With Boltzmann equation in the hybrid HSE06, we obtain for Al₂GaN₃ (Cm) a κ_C/(κ_P + κ_C) at room temperature (phonon BTE, HSE06) of 0.10 %, a κ_L anisotropy (max/min) at room temperature from the HSE06 phonon BTE of 1.48, a lattice contribution to the thermal conductivity at room temperature, minimized over direction (Boltzmann equation, HSE06 hybrid functional) of 104.53 W/(m K), a HSE06-BTE average phonon linewidth normalized by frequency at room temperature of 0.27 %, an average lattice thermal conductivity at room temperature from the Boltzmann transport equation (HSE06) of 129.11 W/(m K) and an average lattice thermal conductivity at room temperature for a grain size of 50 nm (HSE06) of 24.5 W/(m K).
Calculations on CdCu₂Se₃SiTe (Cm) with Boltzmann equation in the hybrid HSE06 yield a κ_C/(κ_P + κ_C) at room temperature (phonon BTE, HSE06) of 3.47 %, a κ_L anisotropy (max/min) at room temperature from the HSE06 phonon BTE of 1.13, a phonon thermal conductivity κ_ph at room temperature in the direction of poorest heat conduction, calculated with HSE06 of 2.86 W/(m K), a HSE06-BTE average phonon linewidth normalized by frequency at room temperature of 3.44 % and an average lattice thermal conductivity at room temperature from the Boltzmann transport equation (HSE06) of 3.09 W/(m K).
Calculations on Ca4HgSe5 (R3m) with Boltzmann equation in the hybrid HSE06 yield a κ_C/(κ_P + κ_C) at room temperature (phonon BTE, HSE06) of 10.20 %, a κ_L anisotropy (max/min) at room temperature from the HSE06 phonon BTE of 3.05, a lattice contribution to the thermal conductivity at room temperature, minimized over direction (Boltzmann equation, HSE06 hybrid functional) of 0.59 W/(m K), a HSE06-BTE average phonon linewidth normalized by frequency at room temperature of 7.28 %, an average lattice thermal conductivity at room temperature from the Boltzmann transport equation (HSE06) of 1.39 W/(m K) and an average lattice thermal conductivity at room temperature for a grain size of 20 nm (HSE06) of 0.966 W/(m K).
Calculations on trigonal lanthanum scandium borate with Boltzmann equation in the hybrid HSE06 yield a κ_C/(κ_P + κ_C) at room temperature (phonon BTE, HSE06) of 17.59 %, a κ_L anisotropy (max/min) at room temperature from the HSE06 phonon BTE of 1.05, a lattice contribution to the thermal conductivity at room temperature, minimized over direction (Boltzmann equation, HSE06 hybrid functional) of 3.23 W/(m K), a HSE06-BTE average phonon linewidth normalized by frequency at room temperature of 2.24 % and a HSE06 lattice thermal conductivity κ_lat at room temperature, averaged over x, y and z of 3.4 W/(m K). In the lab, LaSc3(BO3)4 (monoclinic, C2/c) shows a thermal conductivity of 3.2 W/(m K) (single crystal, 300 K, undoped).